Calculated properties

Calculations on the reaction O-H* + CoCp2 → O-Co(C5H5)* + CpH (CoCp2 = bis(cyclopentadienyl)cobalt) on amorphous SiO2 with 4.1 OH/nm² (1.45 nm² cell) with r2SCAN+rVV10 (remark: its electronic state is in doubt; one patch of a glass that a learned potential made; other bonds change too; the slab has a lower form) yield a d(Co–O) of the new bond in the product of 1.85 Å.
Calculations on the reaction O-H* + CoCp(CO)2 → O-Co(CO)2* + CpH (CoCp(CO)2 = dicarbonyl(cyclopentadienyl)cobalt) on Cu2O(100) surface bearing 5.6 bridging OH groups per nm², representing the native oxide of copper (1.43 nm² cell) with r2SCAN+rVV10 (remark: a structure isn't fully relaxed) yield a d(Co–O) of the new bond in the product of 1.74 Å.
Calculations on the reaction OH* + AcOH → OAc* + H2O (AcOH = acetic acid) on wurtzite-type CoO(0001) surface with a bridging OH coverage of 5.7 nm⁻² (model of the native oxide of Co) (1.40 nm² cell) with r2SCAN+rVV10 yield a d(Co–O) of the new bond in the product of 1.97 Å.